Simulation summary

r2SCAN predicts that CaAgF5 in P21/c has a volume of 13.7 Å³ per atom.

HSE06 gives monoclinic IrBa2S in P21/m a calculated band gap of 0.00 eV.

r2SCAN predicts that monoclinic ZnZr2As in P21/m (remark: metallic, and in good metals electrons carry most of the heat) has a bulk over shear modulus of 1.68, a longitudinal sound speed of 5.67 km/s, a transverse sound speed of 3.26 km/s, a mean sound speed of 3.62 km/s, a Debye temperature of 407 K and a minimum lattice thermal conductivity of 0.97 W/(m K).

r2SCAN predicts that monoclinic Al3Zn2Ag2 in P21/c has a volume of 16.8 Å³ per atom.

r2SCAN predicts that Ba2Ag3AuGa4 in P-4m2 (remark: metallic, and in good metals electrons carry most of the heat) has a bulk over shear modulus of 3.71, a longitudinal sound speed of 3.17 km/s, a transverse sound speed of 1.41 km/s, a mean sound speed of 1.59 km/s, a Debye temperature of 166 K and a minimum lattice thermal conductivity of 0.41 W/(m K).

r2SCAN predicts that rhombohedral Ga2CuPd4Y in R-3m has an electrons per atom (filled shells, Y 4d) of 1.8, a band centre from the Fermi level (filled shells, Y 4d) of -2.67 eV, an electrons per atom (filled shells, Pd 4d) of 9.3, a band centre from the Fermi level (filled shells, Pd 4d) of -3.45 eV, an electrons per atom (filled shells, Cu 3d) of 9.7 and a band centre from the Fermi level (filled shells, Cu 3d) of -2.64 eV.

r2SCAN predicts that tetragonal AgRbC2 in P4/mmm has an electron mass (in the ab plane) of 1.0 m_e and an electron mass (along c) of 0.35 m_e.

r2SCAN gives orthorhombic Zn5Pd5La2 in Pmmm a states at the Fermi level per eV per atom of its element (La 5d) of 1.25, a states at the Fermi level per eV per atom of its element (La 4f) of 0.087, a states at the Fermi level per eV per atom of its element (Pd 4d) of 0.21 and a states at the Fermi level per eV per atom of its element (Zn 3d) of 0.013.

r2SCAN+U predicts that monoclinic CoSr2SbO6 in P21/c has an electron effective mass of 12.00 electron masses.

r2SCAN predicts that orthorhombic Bi2SnRh3 in Cmcm has a plasma frequency of 5.26 eV, a rms Fermi velocity of 6.63 ×10⁵ m/s, a resistivity times mean free path of 12.3 ×10⁻¹⁶ Ω m², a lowest plasma frequency of 4.58 eV, a highest plasma frequency of 5.72 eV and a resistivity times mean free path along best axis of 10.5 ×10⁻¹⁶ Ω m².

r2SCAN predicts that AgAuCr2Se4 in P-6m2 has a mean Bader charge (Ag) of 0.28 e, a mean Bader charge (Au) of 0.07 e, a mean Bader charge (Cr) of 1.27 e and a mean Bader charge (Se) of -0.72 e.

r2SCAN predicts that RbLi4Cu3F12 in Im-3 has an interband ε2 (3 eV) of 0.11 and an interband ε2 (5 eV) of 2.6.

r2SCAN+rVV10 gives monoclinic C8H13NO3S in P21 a mean Bader basin volume (C) of 7.6 Å³, a mean Bader basin volume (H) of 6.4 Å³, a mean Bader basin volume (O) of 16.7 Å³, a mean Bader basin volume (N) of 10.7 Å³ and a mean Bader basin volume (S) of 4.3 Å³.

r2SCAN gives orthorhombic Zn5CuLa2 in Cmcm a field gradient Vzz (Cu) of 6.54 ×10²¹ V/m², a field gradient's asymmetry (Cu) of 0.27, a quadrupole coupling size (Cu) of 34.8 MHz and a highest NQR line (Cu) of 17.6 MHz.

r2SCAN+rVV10 predicts that tetragonal Ca5Sb3F in I4/mcm has an elastic constant (C11) of 80.3 GPa, an elastic constant (C12) of 21.6 GPa, an elastic constant (C13) of 29.4 GPa, an elastic constant (C33) of 74.4 GPa, an elastic constant (C44) of 30.3 GPa and an elastic constant (C66) of 38.6 GPa.

r2SCAN predicts that monoclinic Sn2FeLa8 in C2/m has a mean Bader charge (La) of 0.68 e, a mean Bader charge (Fe) of -1.66 e and a mean Bader charge (Sn) of -1.90 e.

r2SCAN gives tetragonal AuMn4Ti5 in P4/mmm an interband ε2 (3 eV) of 22 and an interband ε2 (5 eV) of 9.3.

r2SCAN+rVV10 shifted to the HSE06 gap predicts that rhombohedral ErKS2 in R-3m has a refractive index at 589 nm (across c) of 2.28 and a refractive index at 589 nm (along c) of 2.16.

HSE06 predicts that monoclinic AuRhS2O8 in C2/m has a calculated least direct gap of 2.62 eV, a calculated band gap with spin-orbit coupling of 2.35 eV and a calculated least direct gap with spin-orbit coupling of 2.38 eV.

r2SCAN gives monoclinic Al5GaTi6 in P2/m a states at the Fermi level of 0.58 per eV per atom.

r2SCAN predicts that monoclinic PuK3Cs2O6 in C2/m has an energy above hull of 29 meV/atom, a cohesive energy of 4.08 eV/atom, a density of 4.80 g/cm³ and a formation energy with spin-orbit coupling of -2.112 eV/atom.

r2SCAN+rVV10 shifted to the HSE06 gap gives cubic SrK6I8 in Fm-3m a refractive index at long wavelengths of 1.73, an electronic permittivity of 2.98, a refractive index at 589 nm of 1.77, a Abbe number of 27, an onset of direct absorption at 1 per μm of 5.14 eV and a calculated onset above band gap of 0.01 eV.

HSE06 gives triclinic C32H26F10N2O4 in P-1 a calculated least direct gap of 4.06 eV and a calculated band gap with spin-orbit coupling of 4.06 eV.

r2SCAN+U+rVV10 gives monoclinic TiGe2F8 in C2/m a formation energy of -2.81 eV per atom.